First-principles data

1. Mg2In2Se5 (P-3m1): r2SCAN+D3(BJ) hole mass (harmonic mean over directions) 0.637 m_e
2. Pt-Sn-Pb compound Pt$_6$SnPb$_5$ (R32, rhombohedral), biaxial ε$_∥$ = -0.75%, (0001) plane: GGA-PBEsol (remark: without LO-TO splitting) highest zone-center phonon 172 cm⁻¹